Task: estimate the r²SCAN+U result for Ba3UHf2O9 (P-3m1).
Answer: average electron effective mass 0.89 m0

Task: estimate the r²SCAN+rVV10 result for K2AcNpTe4 (P2/m).
Answer: average electron effective mass 0.76 m0

Q: What does r²SCAN+U+rVV10 give for PbMnI4 (C2/m)?
A: The average electron effective mass is 0.58 m0.

Task: estimate the r²SCAN+rVV10 result for Cs2Bi2SnS6 (C2/m).
Answer: average electron effective mass 0.81 m0

Task: estimate the r²SCAN+rVV10 result for C22H34Cu2I2O4S4 (C2/m).
Answer: average electron effective mass 6.20 m0

Task: estimate the r²SCAN result for Ra2Pt3O8 (C2/m).
Answer: average electron effective mass 3.70 m0

Task: estimate the r²SCAN result for CaPtF6 (R-3).
Answer: average electron effective mass 5.80 m0

Task: estimate the r²SCAN+rVV10 result for Tl6ICl5 (C2/m).
Answer: average electron effective mass 0.35 m0

Q: What does r²SCAN give for Dy2CuGe4O12 (P-1)?
A: The average electron effective mass is 8.10 m0.

Q: What does r²SCAN+rVV10 give for HgBr (I4/mmm)?
A: The average electron effective mass is 0.36 m0.

Q: What does r²SCAN+rVV10 give for C12H10ClNO2Ru (P-1)?
A: The average electron effective mass is 5.60 m0.

Q: What does r²SCAN+rVV10 give for RbZnInBr4 (P2_1/m)?
A: The average electron effective mass is 0.68 m0.